Task: estimate the HISS result for the point defect S_{O} (site 1 of 2) in NaLa2TaO6 (space group R3) (1 in 24) (remark: doubtful: the cell isn't fully relaxed).
Answer: computed max. energy gap near E_F 5.742 eV and computed E_LUMO − E_HOMO 5.742 eV

Task: estimate the LDA result for the point defect V_{Ta}^0 in Sr3Ta4O12 (space group Im-3) (38-atom cell).
Answer: density of states within about 0.4 eV of the Fermi energy 0.214 states/eV per atom

Q: What does r2SCAN give for the point defect V_{Zn}^0 (site 6 of 6) in ordered Hg0.25Zn0.75S (space group R3m) (48-atom cell)?
A: The mean outward NN displacement Δr around the defect is -0.061 Å and the largest displacement of a host atom is 0.248 Å.

Q: What does HISS give for SrAu4ZnIn(100) surface (space group I-4m2) (3.5 Å film) (remark: doubtful)?
A: The vacuum work function is 4.83 eV.

Task: estimate the r2SCAN result for indium bismuthide (InBi) (space group P4/nmm) (remark: doubtful: it relaxed to a cell whose proportions differ from the given one's by over 8%).
Answer: density of states within about 0.4 eV of the Fermi energy 0.317 states/eV per atom

Task: estimate the PBEsol result for the point defect Li_{Mg} in magnesium oxalate (MgC2O4) (space group P21/c) (1 in 4).
Answer: net spin magnetic moment per cell 1 μB and largest local spin magnetic moment μ_spin 0.112 μB

Task: estimate the PBEsol result for the point defect V_{Mo}^0 (site 3 of 3) in a sheet of NbMo3S8 (36-atom cell, from the pure elements).
Answer: formation energy 6.87 eV

Q: What does HSE06 give for the point defect In_{Al} (next to 1 N) in Ga2AlNP2 (space group P3m1) (25% In)?
A: The computed E_LUMO − E_HOMO is 0.040 eV.

Task: estimate the PBEsol result for Mn substituting for Ru in RuSn2 (space group I4/mcm) (1 in 8).
Answer: substitution energy E_sub 0.28 eV

Task: estimate the r2SCAN+SOC result for the point defect Li_{Ga} in Ti2ZnGa (space group P4/mmm) (1 in 8).
Answer: density of states within about 0.4 eV of the Fermi energy 0.833 states/eV per atom

Q: What does SevenNet-l3i5 (machine-learned potential) give for the point defect Rh_{Al} in cubic double perovskite strontium aluminum niobate (1 in 4)?
A: The substitution energy E_sub is 6.23 eV.

Q: What does r2SCAN give for the point defect Bi_{As} in Cu3AsS4 (space group I-42m) (1 in 4)?
A: The substitution energy E_sub is 0.32 eV.

Task: estimate the r2SCAN result for the point defect Ni_{Fe}^0 in FeNi7 (space group P4/mmm) (32-atom cell).
Answer: density of states within about 0.4 eV of the Fermi energy 1.012 states/eV per atom, spin polarization around the Fermi energy -71.87 %, net spin magnetic moment per cell 29.73 μB and largest local spin magnetic moment μ_spin 3.153 μB

Task: estimate the r2SCAN result for a neutral Ir vacancy (site 2 of 3) in W2Ru3Ir3 (space group Pm) (32-atom cell).
Answer: density of states within about 0.4 eV of the Fermi energy 0.597 states/eV per atom

Q: What does PBEsol give for a neutral N vacancy (next to 3 Y and 3 Zr) in Y2Zr2N3 (space group P-1) (35-atom cell)?
A: The density of states within about 0.4 eV of the Fermi energy is 0.463 states/eV per atom.

Task: estimate the PBEsol result for Zn3SeTe2(10-10) surface (space group P63mc) (3.6 Å film).
Answer: specific surface energy 0.26 J/m2

Q: What does r2SCAN give for K2CdSiTe4(100) surface (space group I-42m) (12.7 Å film)?
A: The valence band maximum below the vacuum level is 5.50 eV.

Q: What does HSE06 give for Au3GaAl2 (space group P21/m)?
A: The density of states within about 0.4 eV of the Fermi energy is 0.230 states/eV per atom.

Q: What does r2SCAN give for the point defect V_{N}^0 in Ti4AuSbN2 (space group P-6m2) (32-atom cell)?
A: The density of states within about 0.4 eV of the Fermi energy is 0.673 states/eV per atom.

Task: estimate the r2SCAN result for a neutral Ca vacancy (site 2 of 4) in Ca7Sn2GeN2 (space group Cmmm) (24-atom cell, from the pure elements).
Answer: formation energy 2.81 eV

Task: estimate the HSE06 result for Ti5Pd(100) surface (space group Cmmm) (8.7 Å film).
Answer: computed electronic band gap 0.00 eV

Q: What does SevenNet-l3i5 (machine-learned potential) give for V18CuNi2P3 (space group P3) (remark: doubtful: it includes the strain energy of another functional's geometry)?
A: The E_form is -0.35 eV/atom.

Task: estimate the PBEsol result for BeZn3SeTe3 (space group Cm) (remark: without LO-TO splitting).
Answer: highest Γ-point phonon frequency 444 cm-1

Task: estimate the r2SCAN result for ordered Sr0.875Ca0.125Mg0.25Zn0.75 (space group Fmm2).
Answer: mean separation ⟨d⟩ between calcium and its 14 closest neighbors 3.569 Å

Q: What does LDA give for Sr3NiIrO6 (space group R-3c) (remark: doubtful: the moment doesn't fit the electron count, so bands are partly filled on this k-mesh)?
A: The computed E_LUMO − E_HOMO is 0.000 eV.

Q: What does vdW-DF2 give for the point defect Fe_{Co} in TiCo2P2 (space group P-3m1) (8.33% Fe)?
A: The density of states within about 0.4 eV of the Fermi energy is 0.873 states/eV per atom.

Q: What does vdW-DF3-opt1 give for the (101) surface of Ti4Ru5Al (space group P4/mmm) (11.9 Å film)?
A: The density of states within about 0.2 eV of the Fermi energy is 0.425 states/eV per atom.

Q: What does r2SCAN give for trinickel aluminide (Ni3Al) (space group Pmmn)?
A: The density of states within about 0.2 eV of the Fermi energy is 1.210 states/eV per atom.

Q: What does rMS-RPBEl give for Li substituting for In in TiAl3-type Pd3In (space group I4/mmm) (1 in 8) (remark: doubtful: it includes the strain energy of another functional's geometry)?
A: The substitution energy E_sub is 1.26 eV.

Task: estimate the r2SCAN result for TiV7O16 (space group P1).
Answer: E_form -2.70 eV/atom

Q: What does r2SCAN give for the point defect V_{Ir}^0 in Nb3Ru7Ir2 (space group P-4m2) (48-atom cell, from the pure elements)?
A: The formation energy is 3.30 eV.

Q: What does PBEsol give for Nb substituting for Ta in TaNi3 (space group P63/mmc) (1 in 6)?
A: The substitution energy E_sub is 0.21 eV.